When thermal ALD of Ir on Ir(100) from Ir(hfac)(CO)2, then SiH4 (doses: 10 Pa for 2 s then 100 Pa for 10 s, with 5 s purges, hfac: hexafluoroacetylacetonate) is calculated with a mean-field microkinetic model on RPBE//rev-vdW-DF2 (worse than guessing on published processes) (remark: this model missed its lab check; the model has no sink for the precursor's carbon, so any that stays limits growth; no growth of Ir, with solid Si favoured; that may be false, as this functional puts deposition too far uphill), the net growth per cycle (GPC) of Ir at 100 °C is 0.00 atoms/nm², the net growth per cycle (GPC) of Ir at 200 °C is 0.00 atoms/nm², the net growth per cycle (GPC) of Ir at 300 °C is 0.00 atoms/nm² and the net growth per cycle (GPC) of Ir at 400 °C is 0.00 atoms/nm².